| Compound | Symmetry | System | Functional | Enthalpy relative to the diamond structure [meV/atom] |
|---|---|---|---|---|
| hexagonal-diamond Ge | P63/mmc | at 1.5 GPa | GFN1-xTB (tight binding) | 4.760 |